## monoclinic Al3CO2 (No. 14)
r2SCAN results
crystal density: 2.74 g/cm³
ΔE vs. competing phases: 44 meV atom⁻¹
cohesive energy Ec: 5.89 eV per atom

## monoclinic RhHfO2(BO3) (No. 7)
r2SCAN results
formation enthalpy: -2.49 eV per atom

## orthorhombic Sr2LaCoO5 (No. 68)
r2SCAN+U results
formation enthalpy: -2.76 eV per atom

## orthorhombic K2TaTcO5F (No. 65)
r2SCAN results
G-modulus: 101 GPa
E: 251 GPa

## tetragonal V4Pd (210) (No. 87)
r2SCAN+rVV10 results
E_surf: 2.94 J/m²

## cubic K4FeTe3 (No. 198)
r2SCAN+rVV10 results
magnetization M: 0.00 μ_B/atom

## rhombohedral BaPoO3 (No. 161)
AFQMC on cohesion (against r2SCAN) results
AFQMC correction to the cohesive energy: -0.03 eV per atom

## orthorhombic CaRu2O5 (No. 71)
r2SCAN results
calculated bandgap energy: 0.00 eV

## VTcO4 (I41md), no spin
r2SCAN+U results
volume: 10.1 Å³ per atom

## trigonal In2MoO3 (No. 143)
r2SCAN results
crystal density: 6.79 g/cm³
ΔE vs. competing phases: 49 meV atom⁻¹
cohesive energy Ec: 4.68 eV per atom
total density of states (TDOS) at EF: 0.12 per eV per atom

## monoclinic LaGaO2 (No. 12)
r2SCAN results
magnetization M: 0.00 μ_B/atom

## tetragonal Ta2IrSi (No. 86)
r2SCAN results
magnetization M: 0.00 μ_B/atom